Formula & Symmetry & Functional & Remark & ΔHf [eV atom⁻¹] \\
\hline
Ca2Zn3S4Se & I-4m2 & MACE-MPA-0+D3(BJ) (machine-learned potential) & - & -1.2 \\
GdCuO2 & P63/mmc & DFT-HSE06 & - & -2.4 \\
Li2GaVO4 & I-4 & DFT-HSE06 & - & -2.3 \\
YAl2Ge2 & P-3m1 & MACE-MPA-0 (machine-learned potential) & - & -0.4 \\
YMoSn & P4/nmm & r2SCAN+rVV10 & - & -0.3 \\
FeScF6 & R-3 & r2SCAN+rVV10 & - & -3.5 \\
Ca-Ti-Au compound CaTi2Au3 & P4/mmm & DFT-r2SCAN & doubtful & -0.5 \\
LaCo4Al3 & R-3m & DFT (LDA) & - & -0.4 \\
AlPS4 & I-4 & DFT-PBEsol & - & -0.6 \\
hafnium ruthenium phosphide HfRu2P2 & I4/mmm & r2SCAN-L & - & -0.7 \\
TiW3CN3 & Amm2 & DFT-PBEsol & - & -0.7 \\
IrPtAg2Cu6 & Pm & PET-OMat-S (machine-learned potential) & - & 0.1 \\
Pt2SSe2Te & P3m1 & PET-MAD-S 1.6 (machine-learned potential) & doubtful: it includes the strain energy of another functional's geometry & -0.4 \\
calcium indium chloride CaInCl3 & Cmcm & DFT-PBEsol & - & -1.8 \\
Zr-Pt-Zn compound Zr4PtZn & Cmmm & BLYP & - & -0.5 \\
Ti6IrSb & Pm-3 & DFT-HSE06 & - & -0.5 \\
Ga2Al4P3Sb3 & P-4m2 & DFT-PBEsol & - & -0.2 \\
molybdenum nitride Mo3N & P6_322 & DFT-r2SCAN & - & -0.2 \\
In2SnF4 & I4/mmm & vdW-DF-cx & - & -2.0 \\
Rb2CAs2 & C2/m & DFT-PBEsol & - & 0.1 \\
molybdenum tin lead oxide Mo2SnPbO8 & P2_1 & DFT-PBEsol & - & -1.8 \\
Pb4Zn2S3Se3 & P3m1 & DFT-PBEsol & - & -0.4 \\
BaPdBiO6 & P312 & r2SCAN+rVV10 & - & -1.2 \\
tetragonal SrCuO2 & - & DFT-r2SCAN & - & -1.9 \\
IrCu2Al & I4/mmm & WC & - & -0.2 \\
gallium vanadium oxide GaVO4 & Cmcm & AM05 & doubtful: it includes the strain energy of another functional's geometry & -2.2 \\
Mg2SnGeO6 & R3 & DFT (LDA) & doubtful: it includes the strain energy of another functional's geometry & -2.4 \\
BaSr2NiSi2O8 & P-3m1 & DFT-HSE06 & - & -2.9 \\
TiVGe & I4/mmm & AM05 & - & -0.6 \\
Al4PAsSb2 & P-4m2 & DFT-PBEsol & - & -0.3 \\
Ti-Au-Ag compound Ti4AuAg & Cmmm & DFT-PBEsol & - & -0.2 \\
InGa7P8 & R3m & DFT (LDA) & doubtful: it includes the strain energy of another functional's geometry & -0.4 \\